Simulation summary

Compound; Symmetry; Case; Theory; Remark; Result
ordered Zr0.5Ti0.5O2; C2/m; +1.5% biaxial strain in the (010) plane, other dimensions held; r2SCAN; -; "strain-induced change in total energy 7.639 meV/atom; average in-plane normal stress (+ tensile, − compressive) 5.894 GPa"
Sb2S3; -; 2D form, +4.8% uniaxial strain along a shortest lattice vector, other dimensions held; PET-MAD-S 1.6 (machine-learned potential); -; "strain-induced change in total energy 10.94 meV/atom; uniaxial membrane stress (negative in compression) 2.789 N/m"
Mn3O4; Fdd2; -2.4% uniaxial strain along [001], other dimensions held; PBEsol; -; "strain-induced change in total energy 3.734 meV/atom; σ_uniaxial (tensile > 0) -4.458 GPa"
La3In4Ge; I4/mcm; +0.75% biaxial strain in the (110) plane; CHGNet 0.3.0 (machine-learned potential); -; "strain-induced change in total energy 0.415 meV/atom; average in-plane normal stress (+ tensile, − compressive) 0.311 GPa"
SrAg2Si2; I4/mmm; -1% biaxial strain in the (001) plane; PET-OMAD-S (machine-learned potential); -; "strain-induced change in total energy 1.311 meV/atom; average in-plane normal stress (+ tensile, − compressive) -1.092 GPa"
LaAl2Ge2; P-3m1; +1.5% biaxial strain in the (0001) plane, other dimensions held; PET-MAD-S 1.6 (machine-learned potential); -; "strain-induced change in total energy 4.523 meV/atom; average in-plane normal stress (+ tensile, − compressive) 2.073 GPa"
Cd6S3Se2Te; P3m1; -1.5% biaxial strain in the (0001) plane; SevenNet-l3i5 (machine-learned potential); -; "strain-induced change in total energy 3.115 meV/atom; average in-plane normal stress (+ tensile, − compressive) -1.157 GPa"
Sr3Ni2O5; Immm; -2.4% biaxial strain in the (100) plane; PET-OMat-S (machine-learned potential); -; "strain-induced change in total energy 11.84 meV/atom; average in-plane normal stress (+ tensile, − compressive) -5.808 GPa"
ordered Ga0.5Al0.5N; P3m1; -1.6% biaxial strain in the (0001) plane; PBE; -; "strain-induced change in total energy 8.062 meV/atom; average in-plane normal stress (+ tensile, − compressive) -7.284 GPa"
CaF2; P42/mnm; +1.2% biaxial strain in the (001) plane; r2SCAN; -; "strain-induced change in total energy 0.976 meV/atom; average in-plane normal stress (+ tensile, − compressive) 1.274 GPa"
BiTeCl; P63mc; +2% biaxial strain in the (0001) plane; revPBE+D3(BJ); -; "strain-induced change in total energy 4.130 meV/atom; average in-plane normal stress (+ tensile, − compressive) 1.021 GPa"
Pb2SeS; P4/mmm; +0.8% uniaxial strain along [001]; CHGNet 0.3.0 (machine-learned potential); -; "strain-induced change in total energy 0.082 meV/atom; σ_uniaxial (tensile > 0) 0.105 GPa"
CsCuO2; Cmcm; +1.5% biaxial strain in the (001) plane; PBEsol; -; "strain-induced change in total energy 1.446 meV/atom; average in-plane normal stress (+ tensile, − compressive) 0.898 GPa"
BaSr2Ge3O9; P4/mmm; +1.5% biaxial strain in the (110) plane; PET-OMAD-S (machine-learned potential); -; "strain-induced change in total energy 6.142 meV/atom; average in-plane normal stress (+ tensile, − compressive) 5.628 GPa"
orthorhombic perovskite BaTiO3; -; -2.4% biaxial strain in the (001) plane, other dimensions held; rigid-ion Morse (force field); doubtful; "strain-induced change in total energy 19.75 meV/atom; average in-plane normal stress (+ tensile, − compressive) -10.90 GPa"
beta-Ti3Au; Pm-3n; +1% biaxial strain in the (001) plane; PET-MAD-S 1.6 (machine-learned potential); -; "strain-induced change in total energy 2.762 meV/atom; average in-plane normal stress (+ tensile, − compressive) 2.653 GPa"
WTi3O8; C222; -1.5% biaxial strain in the (010) plane; SevenNet-l3i5 (machine-learned potential); -; "strain-induced change in total energy 3.768 meV/atom; average in-plane normal stress (+ tensile, − compressive) -3.187 GPa"
NbW2Mo2; Fmmm; +2% uniaxial strain along [100]; PET-MAD-S 1.6 (machine-learned potential); -; "strain-induced change in total energy 4.832 meV/atom; σ_uniaxial (tensile > 0) 4.761 GPa"
Zn2InAlO5; P63/mmc; +1% biaxial strain in the (0001) plane; MACE-MPA-0 (machine-learned potential); -; "strain-induced change in total energy 1.733 meV/atom; average in-plane normal stress (+ tensile, − compressive) 2.288 GPa"
AgAuCuSn; P3m1; -2% biaxial strain in the (0001) plane; r2SCAN; doubtful; strain-induced change in total energy 7.183 meV/atom
SnGe4; I-4m2; +1.5% shear strain between [100] and [001]; GFN1-xTB (tight binding); -; "strain-induced change in total energy 0.621 meV/atom; shear stress 0.491 GPa"
MgZnO2; P3m1; +2% biaxial strain in the (0001) plane, other dimensions held; rigid-ion Morse (force field); -; "strain-induced change in total energy 8.863 meV/atom; average in-plane normal stress (+ tensile, − compressive) 5.715 GPa"
TiS2; P63/mmc; -0.5% uniaxial strain along [0001]; GFN1-xTB (tight binding); doubtful: it relaxed to a cell whose proportions differ from the given one's by over 8%; "strain-induced change in total energy 0.119 meV/atom; σ_uniaxial (tensile > 0) -0.457 GPa"
BeZn3Te4; Cm; +2% uniaxial strain along [001]; MACE-MPA-0 (machine-learned potential); -; "strain-induced change in total energy 2.174 meV/atom; σ_uniaxial (tensile > 0) 1.251 GPa"